Crystal & Symmetry & System & experiment & Theory & E$_{form}$ [eV per atom] \\
\hline
indium bismuth arsenide In$_8$BiAs$_7$ & No. 216 & - & - & PBEsol & -0.14 \\
lanthanum iridium germanide La$_3$IrGe$_2$ & No. 62 & - & - & r2SCAN & -0.95 \\
intermetallic Fe$_5$Zn$_4$ & No. 139 & - & - & r2SCAN & 0.01 \\
CuIn5Te8 & C2 & - & - & r2SCAN & -0.44 \\
PrAsTe & Pnma & - & - & r2SCAN & -1.42 \\
Lu3Sb5O12 & I-43m & - & - & r2SCAN & -2.38 \\
L21 Ni$_2$ZrGa & - & ISPIN = 1 & - & r2SCAN & -0.54 \\
BiCu$_{16}$In$_8$Al$_7$Se$_{16}$S$_{16}$ & No. 1 & - & - & r²SCANh & -0.73 \\
Ag2GaBSe4 & P1 & no spin & - & r²SCAN+rVV10 & -0.32 \\
Hg$_4$ZnTeSe$_4$ & No. 119 & - & - & r²SCAN+rVV10 & -0.31 \\
tetragonal AIS & - & - & - & r²SCAN+rVV10 & -0.56 \\
Zr12Cu12P & F-43m & no spin & - & r2SCAN & -0.20 \\
titanium nickel phosphide TiNiP & No. 62 & - & - & r2SCAN & -1.13 \\
intermetallic NdNiGa$_2$ & No. 65 & - & - & r2SCAN & -0.69 \\
Ba$_8$Bi$_{16}$O$_{47}$S & No. 8 & - & - & r2SCAN & -1.47 \\
EuPd2Al3 & P6/mmm & - & - & r2SCAN & -0.80 \\
BiBr$_2$F & No. 71 & - & - & r²SCAN+D4 & -1.38 \\
Sr4Mg4HgCo3(PO4)8 & P1 & - & - & r²SCANh & -2.65 \\
Mg$_2$CdTeSe$_2$ & No. 36 & - & - & HSEsol & -1.08 \\
stishovite (silicon dioxide) & No. 136 & - & formation enthalpy -874.4 kJ/mol, or -3.0207 eV/atom (stishovite, 298 K) & r2SCAN & -2.88 \\
Heusler Co2NbAl & Fm-3m & - & - & r²SCAN+rVV10 & -0.45 \\
potassium copper niobium selenide KCu$_2$NbSe$_4$ & No. 40 & - & - & r2SCAN & -0.87 \\
intermetallic SrAu$_2$Ga & No. 62 & - & - & r2SCAN & -0.67 \\
Ti5Nb2O14 & Cmmm & - & - & r2SCAN & -3.16 \\